We ran optB88-vdW//rev-vdW-DF2 on the reaction Ru(EtCp)* + O* → Ru* + cyclo[C(CH2CH3)CHCH(O)CHCH]* on Ru(10-11) (remark: the same calculation in rev-vdW-DF2 missed its lab check; the path may rise further; only an estimate, as no saddle converged) and found that its activation barrier from the separately adsorbed reactants is 2.04 eV. When the reaction Mo(acac)3* + O* → Mo(acac)2* + CH3C(O)2CHC(CH3)O* on Mo(110) (acac: acetylacetonate) is calculated with optB88-vdW//rev-vdW-DF2 (remark: the same calculation in rev-vdW-DF2 missed its lab check; a much lower path may exist; only an estimate, as no saddle converged), the activation barrier from the separately adsorbed reactants is 1.90 eV. When the reaction Ir(CH2CHCHCH2)(Cp)* + O* → Ir(CH2CHCCH2)(Cp)* + OH* on Ir(211) is calculated with optB88-vdW//rev-vdW-DF2 (remark: the same calculation in rev-vdW-DF2 missed its lab check; the barrier may be far too high, as the path may not begin at the reactant's lowest pose), the activation barrier from the separately adsorbed reactants is 2.24 eV. We ran RPBE//rev-vdW-DF2 on acac* + NH₃* → Hacac* + NH₂* on Rh(211) (Hacac: acetylacetone (enol), acac: acetylacetonate) (remark: a lower minimum lies just before the saddle) and found that its activation barrier from the separately adsorbed reactants is 1.06 eV.